{"compound": "Cu₇Ag₃", "space_group": "P4/mmm, tetragonal", "system": "(101) slab, 11.2 Å film", "method": "DFT-r2SCAN", "average nearest-neighbor distance [Å]": 2.524, "separation of the film's two opposite outermost atomic planes [Å]": 10.38, "closest atom–atom distance [Å]": 2.392}
{"compound": "TiAuAl", "system": "(11-20) film, about 11 Å thick, with Ga for the outermost Al", "method": "DFT-PBEsol", "average nearest-neighbor distance [Å]": 2.624, "distance between the outermost atomic planes [Å]": 9.044, "nearest-neighbour distance from a substitution site to the rest of the slab [Å]": 2.635}
{"compound": "CaLa2Zn", "space_group": "P4mm", "system": "(110) surface, 10.3 Å film", "method": "DFT-r2SCAN", "average nearest-neighbor distance [Å]": 3.129, "separation of the film's two opposite outermost atomic planes [Å]": 7.893, "closest atom–atom distance [Å]": 3.052}
{"compound": "Zn₂Pd₅Mg", "space_group": "I4/mmm, tetragonal", "system": "(100) slab, 8.2 Å film", "method": "DFT-r2SCAN", "average nearest-neighbor distance [Å]": 2.591, "separation of the film's two opposite outermost atomic planes [Å]": 6.402, "closest atom–atom distance [Å]": 2.525}
{"compound": "Ti₂MgC", "space_group": "R3m, rhombohedral", "system": "(112̄0) slab, 4.6 Å film", "method": "DFT-r2SCAN", "average nearest-neighbor distance [Å]": 2.273, "separation of the film's two opposite outermost atomic planes [Å]": 3.019, "closest atom–atom distance [Å]": 2.001}
{"compound": "Au₃Y₂La₃", "space_group": "Immm, orthorhombic", "system": "(010) slab, 8.0 Å film", "method": "DFT-r2SCAN", "average nearest-neighbor distance [Å]": 3.079, "separation of the film's two opposite outermost atomic planes [Å]": 5.743, "closest atom–atom distance [Å]": 2.968}
{"compound": "RhIrLa₂B₂N₂", "space_group": "P4̄m2, tetragonal", "system": "(001) slab, 15.0 Å film", "method": "DFT-r2SCAN", "average nearest-neighbor distance [Å]": 1.943, "separation of the film's two opposite outermost atomic planes [Å]": 12.63, "closest atom–atom distance [Å]": 1.452}
{"compound": "ZnCo₂Ge", "space_group": "P4/mmm, tetragonal", "system": "(110) slab, 8.0 Å film", "method": "DFT-r2SCAN", "average nearest-neighbor distance [Å]": 2.387, "separation of the film's two opposite outermost atomic planes [Å]": 6.509, "closest atom–atom distance [Å]": 2.304}